{"formula": "In₂Ir(101) slab", "sg": "I4/mcm", "case": "10.7 Å film", "xc": "r2SCAN+rVV10", "surface energy σ [J/m²]": 1.12}
{"formula": "CaRu2As2", "sg": "I4/mmm", "case": "(100) surface, 8.3 Å film", "xc": "HSE06", "remark": "doubtful: it includes the strain energy of another functional's geometry", "surface energy σ [J/m²]": 1.63}
{"formula": "CeN(110) slab", "sg": "Fm-3m", "case": "5.3 Å film", "xc": "PBEsol", "surface energy σ [J/m²]": 2.03}
{"formula": "InGaAs2", "sg": "I-42d", "case": "(110) surface, 6.2 Å film", "xc": "PET-OMAD-S (machine-learned potential)", "surface energy σ [J/m²]": 0.59}
{"formula": "InMg₂SrGe(100) slab", "sg": "I4mm", "case": "4.5 Å film", "xc": "PET-OMat-S (machine-learned potential)", "surface energy σ [J/m²]": 0.68}
{"formula": "Sr₄SbTe₂Cl(100) slab", "sg": "I4/mmm", "case": "16.3 Å film", "xc": "HSE06", "surface energy σ [J/m²]": 0.31}
{"formula": "MgScNiCu", "sg": "F-43m", "case": "(110) surface, 4.4 Å film", "xc": "LDA", "remark": "doubtful: it includes the strain energy of another functional's geometry", "surface energy σ [J/m²]": 1.62}
{"formula": "FeCrV(100) slab", "sg": "P4/nmm", "case": "7.1 Å film", "xc": "TM", "remark": "doubtful: it includes the strain energy of another functional's geometry", "surface energy σ [J/m²]": 3.58}
{"formula": "K₄H₃F(100) slab", "sg": "I4/mmm", "case": "5.5 Å film", "xc": "r2SCAN", "surface energy σ [J/m²]": 0.17}
{"formula": "Cu₂LuSi₂(100) slab", "sg": "I4/mmm", "case": "7.7 Å film", "xc": "r2SCAN-L", "remark": "doubtful: it includes the strain energy of another functional's geometry", "surface energy σ [J/m²]": 1.68}
{"formula": "NiCu5", "sg": "P-3m1", "case": "(11-20) surface, 7.5 Å film", "xc": "HSE12s", "remark": "doubtful: it includes the strain energy of another functional's geometry", "surface energy σ [J/m²]": 1.34}
{"formula": "SrRa₂Po₃(10-10) slab", "sg": "P-3m1", "case": "8.7 Å film", "xc": "r2SCAN", "surface energy σ [J/m²]": 0.57}
{"formula": "Zn₂ScLa(110) slab", "sg": "P4/mmm", "case": "9.7 Å film", "xc": "PBEsol", "surface energy σ [J/m²]": 1.10}
{"formula": "PtCoW₂(100) slab", "sg": "I4/mmm", "case": "7.5 Å film", "xc": "PBEsol", "surface energy σ [J/m²]": 3.30}
{"formula": "Sc3AgAl3Ge2", "sg": "P-62m", "case": "(10-10) surface, 5.8 Å film", "xc": "PET-OMat-S (machine-learned potential)", "surface energy σ [J/m²]": 1.15}
{"formula": "SrCF(010) slab", "sg": "C2/m", "case": "4.1 Å film", "xc": "HSE06", "surface energy σ [J/m²]": 0.55}